According to mBJ, InAl₄N₅ (R-3m) (remark: doubtful) has a direction-averaged hole mass mh (harmonic mean) of 0.929 m_0.

According to PBEsol, LaB₆ (lanthanum hexaboride) (Pm-3m) (+3% (001) biaxial strain) has a mass per unit volume of 4.539 g cm⁻³, a mean nearest-neighbour distance of 1.886 Å, a d_min(B–first shell) of 1.648 Å, a maximum first-shell bond length around boron of 1.802 Å and an εzz (z normal to the (001) plane) of -0.312 %. Experiment gives unstrained LaB6 (cubic, Pm-3m) a density of 4.76 g/cm³ (298 K).

According to PBEsol, YF₃ (yttrium trifluoride) (Pm-3m) has a theoretical band gap Eg of 7.32 eV.

According to LDA, HfZrSi₂O₈ (I-4m2) (+1.5% (001) biaxial strain) has an εzz (z normal to the (001) plane) of -0.887 %.

According to GFN1-xTB (tight binding), NbW₃Se₈ (Imm2) (-4.5% strain applied along the [001] axis) has a density of states within about 0.4 eV of the Fermi energy of 0.326 states/eV per atom, a strain-induced change in total energy of 19.07 meV atom⁻¹ and a uniaxial stress σ (positive in tension) of -7.256 GPa.

According to LDA, WMoS₄ (Pm) (biaxially strained by +1% in the (001) plane, cell otherwise fixed) (remark: doubtful) has an electron effective mass m* of 0.59 m_0.

At the HSE06 level, rock-salt lead(II) selenide (Fm-3m) (-1.6% (001) biaxial strain) shows a theoretical minimum direct band gap of 0.771 eV. In the lab, unstrained PbSe (rocksalt, Fm-3m) shows a smallest direct gap of 0.29 eV (300 K).

According to r²SCAN, Nb2CrO6 (P42/mnm) has a magnetization M of 0.45 μB/atom.